wurtzite-structure ZnO with 25% of its cation sites occupied by Cd ((0001) layer biaxially strained by -2%, one Zn36Cd12O48 quasirandom cell, no configurational averaging) was studied in r2SCAN+rVV10 (remark: not checked against measurements), where its kt2 (electromechanical coupling) equals 6.6 %.
Within r2SCAN + Landauer transport, the hcp Zr (31-42) twin boundary (remark: this method missed its lab check; may depend on the cell's size) is found to have a specific resistance of 3.02 fΩ m², an electron reflection coefficient R (mean) of 59.8 % and a conductance per area from the Landauer formula of 0.1979 ×10¹⁵ S/m².
Titanium atoms randomly occupying silicon lattice sites in TiSi (Pnma, No. 62) (6.2 defects per 100 lattice sites, i.e. 12% of the Si sublattice) was studied in DFT-PBEsol (remark: run without spin, though such a defect may be magnetic), where its DOS at EF equals 0.63 states/(eV atom).
single Pd atom on free-standing monolayer 1H-WSe2 with a V_WSe3 vacancy complex (one W and three neighbouring Se, cut from the upper face) (at the top of the penetration barrier) was studied in r2SCAN+rVV10, where its height above the mid-plane of the sheet equals -1.32 Å, its Bader charge of Pd equals -0.07 e, its μ_Pd (Hirshfeld) equals 0.00 Bohr magnetons, its total spin magnetic moment equals 0 Bohr magnetons, its closest Pd–Se distance equals 2.40 Å and its closest Pd–W distance equals 2.64 Å.